We ran r²SCAN+rVV10 shifted to the HSE06 gap on C15H23NO5 in P1, triclinic and found that its Abbe coefficient is 8.8.

When C18H16N2O in P-1 is calculated with r²SCAN+rVV10 shifted to the HSE06 gap, the Abbe coefficient is 8.1.

When C13H11BrO2 in P2_1, monoclinic is calculated with r²SCAN+rVV10 shifted to the HSE06 gap, the Abbe coefficient is 7.7.

When LiF3 in R-3m, rhombohedral is calculated with r²SCAN shifted to the HSE06 gap, the Abbe coefficient is 12.

When C12H7NO3 in P-1 is calculated with r²SCAN+rVV10 shifted to the HSE06 gap, the Abbe coefficient is 7.1.

We ran r²SCAN+rVV10 shifted to the HSE06 gap on C30H24N4 in P-1, triclinic and found that its Abbe coefficient is 5.3.

When RbBrCl2 in R-3m is calculated with r²SCAN+rVV10 shifted to the HSE06 gap, the Abbe coefficient is 18.

We ran r²SCAN+rVV10 shifted to the HSE06 gap on C15H10ClNO4S in P-1 and found that its Abbe coefficient is 6.0.

When C20H24CdCl2N4O10 in P-1, triclinic is calculated with r²SCAN+rVV10 shifted to the HSE06 gap, the Abbe coefficient is 5.8.

When C13H11N in Pc, monoclinic is calculated with r²SCAN+rVV10 shifted to the HSE06 gap, the Abbe coefficient is 7.9.

We ran r²SCAN+rVV10 shifted to the HSE06 gap on C8H8O4F2 in P-1, triclinic and found that its Abbe coefficient is 9.0.

We ran r²SCAN shifted to the HSE06 gap on CaCuO2 in P21/m and found that its Abbe coefficient is 6.9.

We ran r²SCAN+rVV10 shifted to the HSE06 gap on C8H16Au2N8Pt in P-1 and found that its Abbe coefficient is 5.3.

We ran r²SCAN+rVV10 shifted to the HSE06 gap on C13H15ClO in P-1, triclinic and found that its Abbe coefficient is 13.

We ran r²SCAN+rVV10 shifted to the HSE06 gap on C20H6F12O12S4 in P-1, triclinic and found that its Abbe coefficient is 7.4.

We ran r²SCAN+rVV10 shifted to the HSE06 gap on K2CaCl6 in C2/m, monoclinic and found that its Abbe coefficient is 17.